Simulation summary

HSE06 run on Sc3RhPt3 [R-3], Pd substituting for Rh (14-fold site), 1 in 4 finished: electronic density of states near the Fermi level (within about 0.4 eV) = 0.383 states/eV per atom